Computed values

At the GGA-PBEsol level, In2ScPd3 (P4/mmm) shows a formation energy of -0.68 eV per atom.

According to HSE, Ir2CoPtSi2 (P3m1, trigonal) (remark: doubtful: it includes the strain energy of another functional's geometry) has a formation energy of -0.53 eV per atom.

At the HSE06+D3(BJ) level, HfZr2S6 (C2/m) (remark: doubtful: it includes the strain energy of another functional's geometry) shows a formation energy of -1.84 eV per atom.

According to HSE, Ba2Sc2P2O (I4/mmm, tetragonal) (remark: doubtful: it includes the strain energy of another functional's geometry) has a formation energy of -1.83 eV per atom.

According to GGA-PBEsol, Nb2MoS8 (C2/m, monoclinic) has a formation energy of -0.43 eV per atom.

According to GGA-PBEsol, vacancy-ordered double perovskite K2SnI6 (Fm-3m, cubic) has a formation energy of -1.02 eV per atom.

At the SOGGA level, HfNbCSb (P-3m1) shows a formation energy of -0.70 eV per atom.

According to GGA-PBEsol, Al4Co5 (I4/mmm) has a formation energy of -0.29 eV per atom.

At the GGA-PBE level, Ni3As2SnP5 (P21/m, monoclinic) shows a formation energy of -0.14 eV per atom.

According to GAM, Hg3STe2 (P3m1, trigonal) has a formation energy of 0.02 eV per atom.

According to r²SCAN, Rh2CuNiAl2 (Cmmm, orthorhombic) has a formation energy of -0.30 eV per atom.

According to GGA-PBEsol, HfZrRuCo (F-43m, cubic) has a formation energy of -0.49 eV per atom.

At the OFR2 level, AlTe3 (Cmcm, orthorhombic) (remark: doubtful: it includes the strain energy of another functional's geometry) shows a formation energy of -0.04 eV per atom.

According to TM, RuNi8 (I4/mmm, tetragonal) (remark: doubtful: it includes the strain energy of another functional's geometry) has a formation energy of 0.05 eV per atom.

According to MACE-MPA-0 (machine-learned potential), Cd4Sn2S3Se3 (Cm, monoclinic) has a formation energy of -0.46 eV per atom.

According to optB86b-vdW, TiAl2 (Cmmm, orthorhombic) (remark: doubtful: it includes the strain energy of another functional's geometry) has a formation energy of -0.44 eV per atom.